First-principles data

crystal, case, functional, remark, result
"initially bare α-Al2O3(0001), after adsorbing 15.3 HCl per nm²", 1.37 nm² cell, r2SCAN+rVV10, "a rebuilt layer, which a real surface needn't reach; from a provisional projection", mean ICOHP of the intact back bonds to O before the modification (surface Al bonded to 1 Cl of the added atoms) -4.73 eV; mean ICOHP of the intact back bonds to O after the modification (surface Al bonded to 1 Cl of the added atoms) -5.60 eV
gaseous Si(OH)(OEt)3, name: triethoxy(hydroxy)silane, r2SCAN-D4//ωB97X-D3(BJ), not checked against measurements, vertical ionization energy 9.21 eV; adiabatic ionization energy 8.96 eV
sphalerite-type GaN with Lu occupying 50% of the cation sublattice, "stress-free, one quasi-random Ga24Lu24N48 cell", LDA, not checked against measurements, energy relative to the wurtzite phase 102.2 meV per formula unit
polar orthorhombic (Pca21) ZrO2 with La on 6.25% of the cation sites and compensating vacancies on 1.56% of the O sites, "(111) film at +2% biaxial strain, one quasi-random Zr30La2O63 cell, single domain, axis 1 the long one and 3 along the polarization as counted from fluorite", r2SCAN, not checked against measurements, piezoelectric constant e33 -1.83 C/m²; piezoelectric constant e31 -3.54 C/m²; piezoelectric constant e32 -2.73 C/m²; piezoelectric constant e15 -0.52 C/m²; piezoelectric constant e24 0.69 C/m²
a free-standing (101) film of 12 cation layers cut from polar orthorhombic (Pca21) Hf0.5Zr0.5O2, "polar axis c, Hf and Zr in alternate planes, with 1 × (OH⁻ added on the positive face and H⁺ added on the negative face) per 37 Å² cell", r2SCAN+rVV10, the same calculation in HSE06 missed its lab check; sensitive to the arrangement of H; the k-mesh can miss a band edge, "ionisation energy (from the bulk band edge, polarization's positive face) 6.34 eV; ionisation energy (from the bulk band edge, polarization's negative face) 5.91 eV"
single Ti atom on freestanding pristine monolayer GaSe, -, RPBE on r2SCAN+rVV10 geometries, "not checked against measurements; a trap on the path costs more to leave; the highest hop lies on one face, not in the crossing; this method shows no barrier at that structure", barrier to pass through the sheet from where it lands -0.03 eV
a shorted capacitor of polar (Pca21) Hf0.5Zr0.5O2 (111) between Ru(0001) electrodes, "6 cation planes thick, ordered alloy, hcp Ru strained to fit the film, abrupt single-domain model, polarization counted from cubic fluorite, with 1/2 O removed and 1/2 N added for each outermost cation at its top interface, polarized toward the top interface", PBEsol on r2SCAN+rVV10 geometries, the same calculation in HSE06 missed its lab check, electron barrier (interface that the polarization points away from) 1.51 eV; electron barrier (interface that the polarization points toward) 1.40 eV; hole barrier (interface that the polarization points away from) 2.51 eV; hole barrier (interface that the polarization points toward) 2.62 eV
"SiMeCl3 adsorbed on Si(100)-(2×1), with one H on each dimer atom", "coverage 0.85 per nm², intact", rev-vdW-DF2//r2SCAN+rVV10, not checked against measurements, adsorption energy (negative if bound) -0.31 eV